| Compound | Space group | System | Functional | Remark | Result |
|---|---|---|---|---|---|
| SrCrNiP2 | I-4m2 | (100) surface, 7.6 Å film | HSE06 | doubtful | D(E) averaged from about 0.2 eV below to about 0.2 eV above E_F 0.402 states/eV per atom |
| rhombohedral Ba1 Ge1 Ni2 | #166 | (11-20) face, 8.2 Å thick film | r2SCAN+rVV10 | doubtful | D(E) averaged from about 0.2 eV below to about 0.2 eV above E_F 0.775 states/eV per atom |
| hexagonal Sc6 Te2 Zn1 | #189 | (10-10) face, 20.0 Å thick film | BEEF-vdW | - | D(E) averaged from about 0.2 eV below to about 0.2 eV above E_F 1.264 states/eV per atom |
| Pd2AuAg2In2 | C2/m | (100) surface, 9.1 Å film | WC | - | D(E) averaged from about 0.2 eV below to about 0.2 eV above E_F 0.408 states/eV per atom |
| TiSnS3Se | Cm | - | GAM | - | D(E) averaged from about 0.2 eV below to about 0.2 eV above E_F 0.207 states/eV per atom |
| rhombohedral Co3 Ni3 W2 | #155 | (10-10) face, 9.7 Å thick film | HSE06 | doubtful: the cells may be in different spin or electronic states, so their differences needn't come from the stated change | D(E) averaged from about 0.2 eV below to about 0.2 eV above E_F 0.442 states/eV per atom |
| In2GaTe2Se | Imm2 | (100) surface, 6.3 Å film | HSE06 | - | D(E) averaged from about 0.2 eV below to about 0.2 eV above E_F 0.243 states/eV per atom |
| tetragonal Cr1 Mo2 W1 | #99 | - | r2SCAN+rVV10 | - | D(E) averaged from about 0.2 eV below to about 0.2 eV above E_F 0.515 states/eV per atom; average Fermi velocity 4.213 10⁵ m/s |
| YCu4As2 | P42/mnm | (001) surface, 9.7 Å film | PBEsol | - | D(E) averaged from about 0.2 eV below to about 0.2 eV above E_F 0.366 states/eV per atom |
| triclinic Ag1 F12 Nb2 | #2 | sheet, 1 monolayer | rVV10 | - | D(E) averaged from about 0.2 eV below to about 0.2 eV above E_F 0.375 states/eV per atom |
| tetragonal Hf4 N4 Ta1 | #87 | (001) face, 4.5 Å thick film | r2SCAN | - | D(E) averaged from about 0.2 eV below to about 0.2 eV above E_F 0.463 states/eV per atom |
| cubic Bi2 Hg1 Sn1 | #225 | (110) face, 13.5 Å thick film | WC | doubtful | D(E) averaged from about 0.2 eV below to about 0.2 eV above E_F 0.443 states/eV per atom |
| monoclinic Cu5 Ge1 | #12 | (100) face, 15.3 Å thick film | r2SCAN+SOC | - | D(E) averaged from about 0.2 eV below to about 0.2 eV above E_F 0.263 states/eV per atom |
| FePt2Ni | I-4m2 | (100) surface, 3.7 Å film | AM05 | - | D(E) averaged from about 0.2 eV below to about 0.2 eV above E_F 1.105 states/eV per atom; maximum atom-resolved spin moment 3.242 Bohr magnetons |
| Co4 Cu1 | - | (110) film, thickness ≈ 12 Å, indexed as {210} in the underlying cubic cell, Pt substituted for the outermost Co | PBEsol | - | D(E) averaged from about 0.2 eV below to about 0.2 eV above E_F 1.075 states/eV per atom; DOS spin polarization near E_F -69.11 %; maximum atom-resolved spin moment 1.885 Bohr magnetons |
| orthorhombic Al1 Pd2 Sr1 | #59 | (010) face, 13.8 Å thick film | PBEsol | doubtful | D(E) averaged from about 0.2 eV below to about 0.2 eV above E_F 0.400 states/eV per atom |
| Mo4Rh5Zn | P4/mmm | (101) surface, 10.8 Å film | r2SCAN | - | D(E) averaged from about 0.2 eV below to about 0.2 eV above E_F 0.734 states/eV per atom |
| trigonal Mo1 Ta2 Ti6 | #147 | (0001) face, 5.6 Å thick film | N12 | doubtful: the cells may differ in a second way, such as a distortion that only some of them made, so their differences needn't come from the stated change | D(E) averaged from about 0.2 eV below to about 0.2 eV above E_F 1.793 states/eV per atom |
| trigonal In2 La2 Ni1 Pt3 | #156 | (11-20) face, 6.9 Å thick film | r2SCAN | - | D(E) averaged from about 0.2 eV below to about 0.2 eV above E_F 0.541 states/eV per atom |
| tetragonal Hf1 Mg1 Pd1 Zr1 | #99 | (110) face, 6.9 Å thick film | MGGAC | - | D(E) averaged from about 0.2 eV below to about 0.2 eV above E_F 0.852 states/eV per atom |
| La1 O1 Sn1 | - | (100) film, film thickness ~10 Å, plane indexed on the ordered lattice | rev-vdW-DF2 | doubtful | D(E) averaged from about 0.2 eV below to about 0.2 eV above E_F 0.225 states/eV per atom |
| tetragonal Al1 In1 Pd2 | #123 | (110) face, 4.3 Å thick film | HSE06 | doubtful | D(E) averaged from about 0.2 eV below to about 0.2 eV above E_F 0.445 states/eV per atom |
| tetragonal Ag3 Ir1 Y4 | #123 | (110) face, 9.9 Å thick film | HSE06 | - | D(E) averaged from about 0.2 eV below to about 0.2 eV above E_F 0.608 states/eV per atom |
| Au2 In1 Th1 | - | (110) film, thickness ≈ 12 Å, Hg substituted for the outermost Au | HSEsol | doubtful | D(E) averaged from about 0.2 eV below to about 0.2 eV above E_F 0.387 states/eV per atom |
| orthorhombic Sc6 Si1 Zn5 | #65 | (010) face, 7.0 Å thick film | PBEsol | - | D(E) averaged from about 0.2 eV below to about 0.2 eV above E_F 0.868 states/eV per atom |
| orthorhombic Ir1 Ni5 Zn6 | #65 | (010) face, 18.3 Å thick film | HSE12s | - | D(E) averaged from about 0.2 eV below to about 0.2 eV above E_F 0.295 states/eV per atom |
| Sr2Sn2Bi | Cmmm | (110) surface, 8.7 Å film | r2SCAN+SOC | - | D(E) averaged from about 0.2 eV below to about 0.2 eV above E_F 0.579 states/eV per atom |
| tetragonal Fe1 Hf2 In1 | #123 | (110) face, 4.3 Å thick film | HSE06 | - | D(E) averaged from about 0.2 eV below to about 0.2 eV above E_F 0.659 states/eV per atom |
| tetragonal Co1 V7 | #139 | (100) face, 4.1 Å thick film | HSE12s | - | D(E) averaged from about 0.2 eV below to about 0.2 eV above E_F 1.107 states/eV per atom |
| tetragonal Cr1 Ge3 Ti4 | #140 | (101) face, 4.4 Å thick film | PBEsol | - | D(E) averaged from about 0.2 eV below to about 0.2 eV above E_F 1.171 states/eV per atom |
| tetragonal Al2 Co3 Mn1 | #123 | (101) face, 10.7 Å thick film | PBEsol | - | D(E) averaged from about 0.2 eV below to about 0.2 eV above E_F 0.674 states/eV per atom; DOS spin polarization near E_F 27.89 %; maximum atom-resolved spin moment 3.049 Bohr magnetons |
| trigonal Co3 Mo1 Si5 | #156 | (11-20) face, 7.5 Å thick film | PBEsol | - | D(E) averaged from about 0.2 eV below to about 0.2 eV above E_F 0.515 states/eV per atom |